PBE0-D3(BJ)/SMD//B3LYP-D4 predicts that neutral Si–O bond hydrolysis in Si(OH)₃–OSi(OH)F₂ (SiO₂ cluster model) in water (3 additional explicit water molecules, pure water, associative mechanism) (remark: this method missed its lab check; the change with temperature is unreliable) has a base-10 logarithm of the per-bond Eyring rate (s⁻¹) in neat water at 80 °C of 1.7 and a base-10 logarithm of the per-bond Eyring rate (s⁻¹) in neat water at 160 °C of 1.9.
r²SCAN+rVV10 predicts that lithium-doped tetragonal ZrO₂ (space group P42/nmc) with Li on 6.25% of its cation sites and compensating vacancies on 4.69% of its O sites (fully relaxed Zr₃₀Li₂O₆₁ supercell, one special quasi-random structure) (remark: not checked against measurements) has an orientationally averaged ε_∞ of 4.91.
r²SCAN+rVV10 gives a C atom (bonded to 3 H and Si; one of 3 alike) of intact adsorbed SiMe3(OMe) on pristine W(110) (areal coverage of 0.88 per square nanometer) a d_C-H of 1.09 angstrom, a d_C-Si of 1.87 angstrom and a Δz above the uppermost heavy atom of the adsorbate-free surface of 5.1 angstrom.
HSE06 on r²SCAN geometries gives an O atom (neighbours Ga at 1.85 Å (which has 4 O), In at 2.04 Å (4 O), In at 2.14 Å (6 O); H at 2.26 Å; 2.26 Å from the defect) at interstitial H (charge -1; as H on metal; nearest metals Ga at 1.5 Å, In at 1.9 Å, In at 3.1 Å, Ga at 3.2 Å and Ga at 3.2 Å) in amorphous In-Ga-O with In:Ga = 1:1 (remark: such values missed their lab check; a learned potential made the glass; usually not the lowest form at this charge) a ¹⁷O quadrupolar coupling constant C_Q of 3.55 MHz and an electric field gradient asymmetry parameter of 0.87.
vdW-DF2 gives TiCl4 adsorbed on bare RuO2(110) (coverage 0.85 per nm², intact) (remark: at best metastable, as a reacted form is lower in r2SCAN+rVV10) a shortest interfacial Cl-Ru bond, adsorbate Cl to substrate Ru of 2.69 angstrom.
r²SCAN-D4//PBE0-D3(BJ) predicts that the gas-phase reaction Sn(iPr-amd)2 + H2O → Sn(OH)(iPr-amd) + HiPr-amd (iPr-amd: N,N'-diisopropylacetamidinato) (remark: not checked against measurements) has a heat of reaction at 298 K (ΔH, negative if exothermic) of 5.6 kJ/mol.
r²SCAN + T-matrix and Boltzmann transport gives a substitutional As impurity at the O site (As(O)) in wurtzite ZnO (P6₃mc, no. 186) (charge state -1, free-carrier scattering neglected, defect concentration 1 × 10²⁰ cm⁻³, directionally averaged) (remark: this method missed its lab check on dopants that give free carriers; the defect's scattering is probably a little low) a phonon thermal conductivity at room temperature with mean free paths limited to 20 nm by boundary scattering of 8.75 W/m·K, a phonon thermal conductivity at room temperature with mean free paths limited to 100 nm by boundary scattering of 14.7 W/m·K and a phonon thermal conductivity at room temperature with mean free paths limited to 1000 nm by boundary scattering of 21.0 W/m·K.
PBE0-D3(BJ) on r²SCAN+rVV10 geometries predicts that the reaction La-O + NH3 → La-NH2 + H-O of one molecule with one La-O bond in amorphous LaAlO₃ network (lowest identified by screening such bonds) (remark: the same calculation in r2SCAN+rVV10 missed its lab check on reaction energies; a learned potential made the glass; the search is unsure in glasses with a metal; the attacked bond doesn't fully break) has an energy change on reaction, starting from the free gas and the gas-free glass (negative when favoured) of -0.88 eV.
optB88-vdW//r²SCAN+rVV10 gives the reaction [C4H9O3P]H* + Ru(EtCp)2 → [C4H9O3P]Ru(EtCp)* + EtCpH (Ru(EtCp)2 = bis(ethylcyclopentadienyl)ruthenium) at a full inhibitor layer of butylphosphonic acid (bound by BuPO3H2 + OH* → PC4H10O3* + H2O; 1.4 per nm²), less one molecule per cell, on W native oxide, modeled as a-WO₃ with 4.1 OH/nm² (A = 1.46 nm² per cell) (remark: not checked against measurements; one patch of a glass that a learned potential made) an E_TS relative to the separated reactants of 0.70 eV, an activation barrier from the adsorbed state of 2.34 eV, a final-state energy with products adsorbed, relative to reactants at infinite separation of -0.49 eV and a ΔE, separated reactants → separated products of 1.64 eV.
r²SCAN ΔSCF on r²SCAN+rVV10 geometries predicts that a Hf atom (in Br3Hf; bonded to 3 Br, and to 4 N of the surface) of the adsorbed product of the step N-H* + HfBr4 → N-HfBr3* + HBr on β-Si₃N₄(0001) surface with 6.0 NH₂ and 6.0 NH groups per nm² (areal coverage of 0.67 per square nanometer) (remark: not checked against measurements; the product may have lower forms; less sure for a transition metal in a compound) has a Hf 4f7/2 initial-state shift vs. Hf bound to 4 Br in HfBr₄(g) of -2.46 eV.
ωB97M-V//ωB97X-D3(BJ) predicts that the gas-phase dissociative electron attachment e⁻ + YBr3 → YBr2⁻ + Br (remark: not checked against measurements) has a thermodynamic energy threshold E_thr at 0 K of 2.92 eV.
binary-encounter-Bethe (BEB) theory on Hartree-Fock orbitals with an ωB97M-V threshold gives gaseous SiBr3 (name: tribromosilyl radical) (remark: not checked against measurements) a total EI cross section (70 eV) of 14.3 Å², a total EI cross section (100 eV) of 13.3 Å², a total EI cross section (200 eV) of 9.94 Å², a total EI cross section (500 eV) of 5.54 Å² and a total EI cross section (1000 eV) of 3.28 Å².
ωB97M-V//ωB97X-D3(BJ) predicts that gaseous RhF (name: rhodium monofluoride) (remark: a ground state's spin is unsure) has a rhodium 5s content of the orbital containing the added electron in the relaxed negative ion of 73 %, a fluorine 2p content of the orbital containing the added electron in the relaxed negative ion of 5 %, a rhodium 4d content of the orbital containing the added electron in the relaxed negative ion of 4 %, a portion of the geometry-optimised anion's extra-electron orbital falling outside the shells occupied in the free atoms of 17 % and an rms radius of the added electron's orbital at the anion equilibrium geometry of 2.3 angstrom.
ωB97X-D3(BJ) predicts that the reactant complex of the gas-phase ligand exchange Cu(Me-amd) + Si2H6 → CuH + CH3NC(CH3)N(CH3)SiH2SiH3 (singlet; Me-amd: N,N'-dimethylacetamidinate) has a S − S(separated reactants) at 298 K and 1 bar of -155.9 J/(mol K), a length of the shorter additional bond between the reactants (Cu-Si) of 2.24 angstrom, a Cu–Si Mayer bond order (shorter extra bond linking the reactants) of 0.67, a d(Cu–Si) of the longer extra bond linking the two reactants of 2.27 angstrom, a Cu-Si Mayer bond index for the longer of the additional bonds between the reactant fragments of 0.67 and a sum of Hirshfeld atomic charges Σq over the fragment from reactant 1 of 0.11 e.
ωB97X-D3(BJ) predicts that gaseous MoCpMe(CO)3⁻ (doublet, rearranged, anion of: tricarbonyl(cyclopentadienyl)(methyl)molybdenum) has a Hirshfeld partial charge on molybdenum of 0.34 e and a spin population (Hirshfeld) of the molybdenum atom of 0.59.
r²SCAN+rVV10 gives the reaction [C6H15O3Si]* + Ru(dmbd)(CO)3 → [C6H15O3Si]Ru(dmbd)(CO)2* + CO (Ru(dmbd)(CO)3 = tricarbonyl(2,3-dimethylbutadiene)ruthenium) at a full inhibitor layer of trimethoxy(propyl)silane (bound by Si(nPr)(OMe)3 → SiC6H15O3* + ½ H2; 1.9 per nm²) on bare Ru(0001) (1.57 nm² cell) (remark: not checked against measurements) an E_TS relative to the separated reactants of 1.21 eV, an activation barrier from the adsorbed state of 1.77 eV, a final-state energy with products adsorbed, relative to reactants at infinite separation of 1.04 eV and a ΔE, separated reactants → separated products of 1.22 eV.
r²SCAN+rVV10 predicts that Si in place of Hf paired with a vacancy of O at the 180° domain wall on (010) in polar orthorhombic (Pca21) Hf0.5Zr0.5O2 (with the tetragonal pattern kept and the polar layers in register, cations ordered in planes that alternate along c, charge 0, defect at (0, 0, 0) and (0.25, -0.25, 0.25) of the non-polar parent's cell, 3-fold O site, one defect per 53 Å² of wall) (remark: not checked against measurements; the defect partly reverses its neighbours; the wall slides freely from some places) has an E_b to the domain wall (positive if attractive) of 0.765 eV.
r2SCAN predicts that a Ga atom (bonded to 4 O; 3.73 Å from the defect) at an O vacancy (charge 0; the missing O was bonded to 2 In and 2 Zn; nearest metals In at 2.1 Å, In at 2.1 Å, Zn at 2.5 Å, Zn at 2.6 Å and Ga at 3.7 Å) in low-density amorphous InGaZnO₄ (5.24 g/cm³) (remark: not checked against measurements; a learned potential made the glass; includes a lasting rearrangement of the glass; with the core hole its sign may differ) has an initial-state contribution to the Ga 1s binding energy shift from the average over Ga atoms in the defect-free film of -0.24 eV and a defect-induced initial-state shift in the Ga 1s binding energy of the same atom of -0.31 eV.
r2SCAN gives amorphous indium gallium zinc oxide (In:Ga:Zn = 2:1:3 in atomic ratio) with interstitial hydrogen (N = 162 atoms, sample 6, E_F − E_CBM = 0, with respect to ½H₂) (remark: a learned potential made the glass; not checked against measurements; the trap may ionise in a larger cell; includes a lasting rearrangement of the glass) a formation energy E_f at the most favorable site for OH with two neighboring trapped electrons at charge -1 of 0.80 eV.
rev-vdW-DF2 gives SiOC(CH₃)(CHC(CH₃)(O))(a) fragmentation to acac(a) + Si(a) on (111)-oriented iridium (acac: acetylacetonate) a stretched O-Si bond length in the TS geometry (bond breaking) of 2.43 angstrom, a magnitude of the TS imaginary frequency with the slab atoms held fixed of 149 cm⁻¹, a net charge on the adsorbate at the saddle point (Bader partitioning) of 0.33 e and a zero-point vibrational energy correction to the forward reaction barrier of -0.02 eV.
LAK on r²SCAN geometries predicts that an O atom (neighbours Ga at 1.78 Å (which has 4 O), Ga at 1.82 Å (4 O); 2.51 Å from the defect) at an O vacancy holding two H (charge +1; as unbonded H and H on metal; the missing O was bonded to 3 Ga; nearest metals Ga at 1.7 Å, Ga at 2.1 Å, Ga at 2.5 Å, Ga at 3.0 Å and Ga at 3.4 Å) in amorphous Ga-Zn-O with Ga:Zn = 5:1 (remark: a learned potential made the glass; this form is never the stable one in HSE06) has a Fermi contact coupling A_iso of ¹⁷O of -14.3 MHz, a smallest-magnitude principal value of the ¹⁷O hyperfine tensor of -0.7 MHz, an intermediate-magnitude ¹⁷O A-tensor principal component of -1.2 MHz and an oxygen-17 principal hyperfine parameter A of largest magnitude of -41.1 MHz.
PBEsol gives Zn-Si co-doped wurtzite AlN with 16.7% Zn and 16.7% Si on the cation sites (fully relaxed Al₃₂Zn₈Si₈N₄₈ supercell, one special quasi-random structure) a static k value perpendicular to the c-axis at fixed strain of 9.08 and an ε_33^S (static) of 10.36.
r²SCAN+rVV10//rev-vdW-DF2 gives cyclo[CH2CH2CHCHCH] adsorbed on Mo/N-terminated β-Mo2N(001) (remark: the same calculation in rev-vdW-DF2 missed its lab check) a ΔE_form (ref. CH₄(g) and H₂(g)) of 3.60 eV.
r²SCAN ΔSCF on r²SCAN+rVV10 geometries gives an N atom (bonded to 2 H and N) of intact adsorbed N2H4 on bare α-Al2O3(0001) (coverage 0.73 per nm²) (remark: not checked against measurements) a N 1s CLS vs. the N site with 2 H and one N as bonded neighbors in gas-phase N₂H₄ of -0.10 eV, an initial-state N 1s CLS vs. N with 2 H and one N as nearest neighbors in N₂H₄ vapor of 1.14 eV and a final-state contribution to the N 1s core-level shift relative to N bonded to 2 H and N in gas-phase N₂H₄ of -1.24 eV.